Computed values

At the r2SCAN+D3(BJ) level, tetragonal CHN in I4mm shows a lowest zone-center optical phonon frequency (negative if imaginary) of 217.1 cm-1. According to PET-OMAD-S (machine-learned potential), Pb4SnSe2Te3 in R3m, No. 160 has a lowest zone-center optical phonon frequency (negative if imaginary) of 31.62 cm-1. At the DFT-PBEsol level, SnGe in Imm2 (remark: metallic, and in good metals electrons carry most of the heat; the lattice part leaves out scattering by electrons, so may be too high) shows a lowest zone-center optical phonon frequency (negative if imaginary) of 52.68 cm-1, an average lattice thermal conductivity at 300 K of 17.01 W/m·K and a directionally averaged lattice thermal conductivity at 300 K without isotope scattering of 18.10 W/m·K. According to PET-OMat-S (machine-learned potential), Li2CaSe2 in P-3m1, No. 164 has a lowest zone-center optical phonon frequency (negative if imaginary) of 101.0 cm-1.